Calculated properties

Task: estimate the HSE06 on r2SCAN geometries result for InAlP2 (P-4m2) with Be on 12.5% of the Al sites (1.4×10²¹ cm⁻³) (ordered alloy, periodic array of neutral dopants, at the undoped r2SCAN lattice, no spin-orbit coupling) (remark: not checked against measurements).
Answer: VBM position above EF in the charged, jellium-compensated undoped cell with the same hole count 0.317 eV

Task: estimate the HSE06 on r2SCAN geometries result for P-4m2 Si3Ge with 7.5×10²⁰ Be atoms/cm³ occupying 2.08% of the Si positions (ordered alloy, periodic array of neutral dopants, site beside 2 Si and 2 Ge, at the undoped r2SCAN lattice, site symmetry mm2, no spin-orbit coupling) (remark: not checked against measurements; another form is close in energy, and other methods may prefer it).
Answer: energy of the VBM above the Fermi level for the undoped host at the same hole concentration, assuming rigid bands 0.423 eV and rigid-band DOS at EF of the host at the same p-type carrier concentration 5.9e+21 per eV per cm³

Q: What does LAK on r2SCAN+rVV10 geometries give for 2H-MoS2 (P63/mmc) with P on 1.56% of the S sites (5.8×10²⁰ cm⁻³) (bulk layered crystal, periodic array of neutral dopants, at the undoped r2SCAN+rVV10 lattice, no spin-orbit coupling) (remark: not checked against measurements)?
A: The VBM position above EF in the charged, jellium-compensated undoped cell with the same hole count is 0.323 eV.

Q: What does TASK on r2SCAN+rVV10 geometries give for Mo-site-doped 2H-MoTe2 (P63/mmc) with an atomic ratio Ta/(Mo + Ta) of 2% (2.6×10²⁰ cm⁻³) (bulk layered crystal, periodic array of neutral dopants, at the undoped r2SCAN+rVV10 lattice, no spin-orbit coupling) (remark: not checked against measurements; the sampled k-points may miss some valleys)?
A: The valence band maximum relative to the Fermi level is 0.074 eV and the depth of the Fermi level below the CBM is 1.138 eV.

Q: What does LAK on r2SCAN geometries give for AlP (F-43m) with Mg on 1.56% of the Al sites (3.8×10²⁰ cm⁻³) (periodic array of neutral dopants, at the undoped r2SCAN lattice, no spin-orbit coupling) (remark: not checked against measurements)?
A: The valence band maximum relative to the Fermi level is 0.069 eV and the depth of the Fermi level below the CBM is 2.420 eV.